A two-dimensional structure of NbSSe (uniaxially strained in-plane by +3%, normal to a shortest lattice vector) was studied in PBEsol, where its average nearest-neighbour interatomic distance equals 2.501 Å, its thickness between the outermost atoms equals 3.199 Å, its distance from sulfur to the closest atom in its first coordination shell equals 2.453 Å, its longest S bond length in the first coordination shell equals 2.473 Å and its in-plane transverse strain equals -0.917 %.
Within PBEsol, CoTi (Pm-3m, No. 221) (using the CoFe cell parameters) is found to have an average nearest-neighbour interatomic distance of 2.422 Å and a ⟨d_NN⟩ (Ti site, 8-fold coordination) of 2.422 Å.
WMoN2Br2 (P-6m2) (on the lattice of WMoN2Cl2) was studied in PBE+D3(BJ), where its average nearest-neighbour interatomic distance equals 2.333 Å and its ⟨d_NN⟩ (Br site, 3-fold coordination) equals 2.602 Å.
Within PBE, Ga5AlN6 (P31m, No. 157) (uniaxial strain ∥ [11-20]: +2%, transverse dimensions constant) is found to have an average nearest-neighbour interatomic distance of 1.951 Å, a distance from aluminum to the closest atom in its first coordination shell of 1.915 Å and a longest Al bond length in the first coordination shell of 1.925 Å.